DFT results

crystalline W3MoC4/a-HfO2, with 2 O/nm² at the interface by r2SCAN with HSE06 band edges (remark: a learned potential made the glass; doubtful) → φ_Bp 3.403 eV
Zr3Ir on amorphous ZrO2 by r2SCAN with HSE06 band edges (remark: a learned potential made the glass; doubtful) → φ_Bp 4.23 eV
crystalline Nb3Ta/a-HfSiO4, with 7 O/nm² at the interface by r2SCAN with HSE06 band edges (remark: a learned potential made the glass; doubtful) → φ_Bp 4.287 eV
NiZr/a-Al2O3 by r2SCAN with HSE06 band edges (remark: a learned potential made the glass; doubtful) → φ_Bp 4.622 eV
a-Lu0.6Y0.4O1.29N0.14/4H-SiC by r2SCAN with hybrid band edges (remark: a learned potential made the glass) → hole injection barrier 1.163 eV
amorphous Hf0.9Si0.1O2 on Si(001) by r2SCAN with dielectric-dependent hybrid r2SCAN band edges (remark: a learned potential made the glass; this method failed its lab check) → hole injection barrier 3.77 eV, internal photoemission threshold 2.79 eV
crystalline Ir3Ni/a-HfO2, with 4.5 O/nm² at the interface by r2SCAN with HSE06 band edges (remark: a learned potential made the glass; doubtful) → φ_Bp 2.467 eV
Mo3Ni on amorphous ZrO2 by r2SCAN with HSE06 band edges (remark: a learned potential made the glass; doubtful) → φ_Bp 3.834 eV
crystalline MoRu/a-HfO2, with 7 O/nm² at the interface by r2SCAN with HSE06 band edges (remark: a learned potential made the glass; doubtful) → φ_Bp 3.119 eV
Ni3Zn/a-HfSiO4 by r2SCAN with HSE06 band edges (remark: a learned potential made the glass; doubtful) → φ_Bp 4.429 eV
largely disordered BaY/a-Al2O3, with 2 O/nm² at the interface by r2SCAN with HSE06 band edges (remark: a learned potential made the glass; doubtful) → φ_Bp 5.447 eV
amorphous Al0.9Si0.1O1.55 on GaN by r2SCAN with hybrid band edges (remark: a learned potential made the glass) → hole injection barrier 1.674 eV
a-Al0.9Si0.1O1.33N0.15/4H-SiC by r2SCAN with hybrid band edges (remark: a learned potential made the glass) → hole injection barrier 2.415 eV
crystalline Zr3HfN4/a-HfO2, with 2 O/nm² at the interface by r2SCAN with HSE06 band edges (remark: a learned potential made the glass; doubtful) → φ_Bp 4.091 eV
largely disordered AlLu on amorphous Al2O3 with 4.5 O/nm² between them by r2SCAN with HSE06 band edges (remark: a learned potential made the glass; doubtful) → φ_Bp 5.163 eV
LuRu/a-Al2O3 by r2SCAN with HSE06 band edges (remark: a learned potential made the glass; doubtful) → φ_Bp 4.813 eV
largely disordered BaCr on amorphous HfSiO4 with 2 O/nm² between them by r2SCAN with HSE06 band edges (remark: a learned potential made the glass; doubtful) → φ_Bp 5.244 eV
a-Ta0.9Al0.1O2.06N0.23/GaN by r2SCAN with hybrid band edges (remark: a learned potential made the glass) → hole injection barrier 0.716 eV
P2_1/c Pd7Se2(10-1) on top of Pm-3m CsPbF3(100) by r2SCAN+rVV10 with HSE06 band edges (remark: this method failed a lab check: a barrier's change between two metals on one substrate) → φ_Bp 0.68 eV
a-Ba2Ga2O5/4H-SiC by r2SCAN with hybrid band edges (remark: a learned potential made the glass) → hole injection barrier 1.97 eV
largely disordered Y3Pt/a-ZrO2 by r2SCAN with HSE06 band edges (remark: a learned potential made the glass; doubtful) → φ_Bp 4.441 eV
crystalline Zr3MoC4/a-HfSiO4 by r2SCAN with HSE06 band edges (remark: a learned potential made the glass; doubtful) → φ_Bp 4.452 eV
1T-TaSe2/monolayer PbI2 junction by r2SCAN+rVV10 with HSE06 band edges (remark: this method failed a lab check: a barrier's change between two contacts, against spectra) → φ_Bp 1.822 eV
crystalline AlW/a-ZrO2 by r2SCAN with HSE06 band edges (remark: a learned potential made the glass; doubtful) → φ_Bp 4.141 eV
amorphous Hf0.7Y0.3O1.85 on 4H-SiC by r2SCAN with hybrid band edges (remark: a learned potential made the glass) → hole injection barrier 2.326 eV
crystalline Tl/a-Al2O3 by r2SCAN with HSE06 band edges (remark: a learned potential made the glass; doubtful) → φ_Bp 4.513 eV
largely disordered Mo3Ca on amorphous HfO2 with 4.5 O/nm² between them by r2SCAN with HSE06 band edges (remark: a learned potential made the glass; doubtful) → φ_Bp 4.472 eV
IrZr/a-ZrO2 by r2SCAN with HSE06 band edges (remark: a learned potential made the glass; doubtful) → φ_Bp 4.053 eV
amorphous Al0.8Ge0.2O1.6 on 4H-SiC by r2SCAN with hybrid band edges (remark: a learned potential made the glass) → hole injection barrier 2.817 eV
Ta3Cd/a-HfO2 by r2SCAN with HSE06 band edges (remark: a learned potential made the glass; doubtful) → φ_Bp 4.145 eV
FePt/a-ZrO2 by r2SCAN with HSE06 band edges (remark: a learned potential made the glass; doubtful) → φ_Bp 3.199 eV
a-Zr0.7Al0.3O1.85/4H-SiC by r2SCAN with hybrid band edges (remark: a learned potential made the glass) → hole injection barrier 2.21 eV